{"compound": "O-doped Σ5 (210)[001] symmetric tilt grain boundary in fcc Al", "system": "interstitially segregated, 1.12 solute atoms per square nanometre", "method": "DFT-r2SCAN", "nearest-neighbour O–Al spacing (minimum) [Å]": 1.88, "GB expansion along the plane normal, referenced to the clean GB [Å]": 0.03}